Computed values

When Ru2CoNi2Si10 (R3m) (at 12 GPa) is calculated with SCAN, the density of states N(E) averaged over approximately EF ± 0.4 eV is 0.287 states/eV per atom.
When rutile titanium dioxide (under biaxial strain of +1% in the (001) plane, other dimensions fixed) is calculated with Buckingham (force field), the lowest zone-centre optic mode frequency (negative when imaginary) is 161.8 cm-1.
We ran SCAN on orthorhombic SnC (tin carbide) (Pmma) and found that its calculated energy gap is 0.00 eV.
We ran PBE on CsPt2Se3 (R-3m) (+2% biaxial strain in the (10-10) plane) and found that its calculated minimum vertical band gap is 0.984 eV.